[HSE06] Nb2MoReSe8 (P3m1) (remark: doubtful: it includes the strain energy of another functional's geometry): ΔEf = -0.70 eV per atom
[PBEsol] LiLuO2 (I41/amd): ΔEf = -3.01 eV per atom
[MACE-MPA-0 (machine-learned potential)] Pt2Si (I4/mmm) (remark: doubtful): ΔEf = -0.73 eV per atom; vs measured: formation enthalpy -213 kJ/mol (298 K)
[PBEsol] Sr2Cu3O5 (Cmmm), -1% biaxial strain in the (010) plane: volume = 12.8 A^3/atom